First-principles data

formula; space group; case; functional; remark; result
MgAg2SiS4; I-4; Dy dopant on an Ag site, Wyck. 2c, x/a = 0, y/b = 0.5, z/c = 0.25; r2SCAN with HSE06 band edges; further charges may be stable; 300 K emission peak width (FWHM) for capture of a VBM hole by the +1 charge state 0.26 eV
Ba2MgGe2O7; P-421m; Al on Ge's site; r2SCAN with HSE06 band edges; -; photoluminescence linewidth at 300 K for recombination of a conduction-band electron with the defect in charge state 0 0.61 eV
alpha-calcium pentafluoroaluminate; -; Ca self-interstitial; r2SCAN with HSE06 band edges; further charges may be stable; 300 K emission peak width (FWHM) for capture of a VBM hole by the +1 charge state 0.81 eV
titanium tin oxide (TiSn3O8); Immm; Sb dopant on a Sn site, Wyckoff position 2b at (0, 0.5, 0.5); hybrid DFT (HSE06); further charges may be stable; 300 K emission peak width (FWHM) for capture of a VBM hole by the 0 charge state 0.64 eV